formula, symmetry, system, theory, "share of the lattice thermal conductivity that is tunnelling between modes at 300 K by the Boltzmann equation in a learned potential, with one element's mass changed [%]", "share of the heat-carrying phonons' scattering that is by four-phonon collisions at 300 K by the Boltzmann equation in a learned potential, with one element's mass changed [%]", "free path beyond which half of the heat is carried at 300 K by the Boltzmann equation in a learned potential, with one element's mass changed [nm]", "lattice thermal conductivity along a at 300 K by the Boltzmann equation in a learned potential, with one element's mass changed [W/(m K)]", "lattice thermal conductivity along b at 300 K by the Boltzmann equation in a learned potential, with one element's mass changed [W/(m K)]", "lattice thermal conductivity along c at 300 K by the Boltzmann equation in a learned potential, with one element's mass changed [W/(m K)]"
ZnWO4, P2/c, "temperature: 300, mass of: W, mass: 92.9", "Boltzmann equation in PET-OMAD, on a structure that the potential relaxed and DFT didn't, with W's mass set to 92.9", 9.30, 8.5, 11.8, 4.12, 2.85, 6.30
Mg2TaN3, Cmc21, "temperature: 300, mass of: Ta, mass: 50.9", "Boltzmann equation in PET-MAD, on a structure that the potential relaxed and DFT didn't, with Ta's mass set to 50.9", 0.63, 3.1, 99.4, 39.28, 45.40, 57.53
ZnS, F-43m, "temperature: 300, mass of: Zn, mass: 24.3", "Boltzmann equation in PET-MAD, on a structure that the potential relaxed and DFT didn't, with Zn's mass set to 24.3", 1.00, 14.0, 109.2, 45.99, 45.99, 45.99
KCu2NbSe4, Ama2, "temperature: 300, mass of: K, mass: 132.9", "Boltzmann equation in PET-MAD, on a structure that the potential relaxed and DFT didn't, with K's mass set to 132.9", 25.01, 18.7, 3.0, 0.28, 0.16, 0.59